Crystal	Symmetry	Functional	Result
Li3Pu2TiS6	C2/m	r²SCAN	effective mass of holes in the b direction 2.7 m0; hole effective mass at 3 degrees from the crystallographic a direction 3.7 m0; effective mass of holes at 3° to the ab-plane normal 30 m0
Rb2YP2S7	C2	r²SCAN+rVV10	effective mass of holes in the b direction 0.79 m0; effective hole mass 27° away from the [101] direction 1.8 m0; effective hole mass 16° away from the [10−1] direction 3.2 m0
Mg5TeSe4	P3m1	r²SCAN+rVV10	hole effective mass in the ab plane 0.70 m0
Sr5Si2P6	Pbam	r²SCAN+rVV10	c-axis hole effective mass 0.23 m0; hole effective mass along [100] 4.0 m0; effective mass of holes in the b direction 4.9 m0
lithium superoxide (LiO2)	Pbca	r²SCAN	effective mass of holes in the b direction 2.7 m0; c-axis hole effective mass 3.0 m0; hole effective mass along [100] 3.1 m0
CsNa2Au3Sb2	R-3m	r²SCAN+rVV10	hole effective mass in the ab plane 0.16 m0; c-axis hole effective mass 0.82 m0
C30H14F10	P-1	r²SCAN+rVV10	effective hole mass 3° away from the [11−1] direction 0.23 m0; hole effective mass mh* at 19° from [010] 1.9 m0; hole effective mass at 21 degrees from the crystallographic a direction 44 m0
C14H11ClN2O	P-1	r²SCAN+rVV10	effective mass of holes at 13° to the ab-plane normal 5.9 m0; hole effective mass at 10 degrees from the direction perpendicular to the bc plane 24 m0; hole effective mass mh* at 11° from [010] 42 m0
KCdMnCl5	C2/c	r²SCAN+U+rVV10	hole effective mass at 9 degrees from the direction perpendicular to the bc plane 1.7 m0; hole effective mass at 9° from the c axis 9.3 m0
AuGaS2	R-3m	r²SCAN	hole effective mass in the ab plane 0.60 m0; c-axis hole effective mass 0.50 m0
Ba3P3N7	P2/c	r²SCAN	effective hole mass 14° away from the [10−1] direction 0.88 m0; effective hole mass 14° away from the [101] direction 1.7 m0; effective mass of holes in the b direction 32 m0
Au2O(TeO3)2	Pba2	r²SCAN+rVV10	effective mass of holes in the b direction 2.8 m0; c-axis hole effective mass 2.9 m0; hole effective mass along [100] 11 m0
KNa2AsO4	Pmn21	r²SCAN	hole effective mass along [100] 8.9 m0; c-axis hole effective mass 14 m0; effective mass of holes in the b direction 15 m0
CsPb2VBr8	P-1	r²SCAN+U+rVV10	hole effective mass mh* at 6° from [010] 2.2 m0; effective mass of holes at 7° to the ab-plane normal 6.9 m0; hole effective mass at 2 degrees from the direction perpendicular to the bc plane 20 m0
magnesium hexafluorogermanate (MgGeF6)	R-3	r²SCAN	hole effective mass in the ab plane 15 m0; c-axis hole effective mass 9.7 m0
C2H5ClCuO4	P21/c	r²SCAN+rVV10	c-axis hole effective mass 1.8 m0; mh* normal to the bc plane 17 m0; effective mass of holes in the b direction 48 m0